First-principles data

HISS predicts that oxygen vacancy (V_O) in low-density amorphous InGaZnO4 (ρ = 5.53 g/cm³) (Fermi level at the conduction band minimum, against ½O2) (remark: a learned potential made the glass; not checked against measurements) has a σ(E_f,min + Em,LR) over samples, q = +2 of 0.07 eV.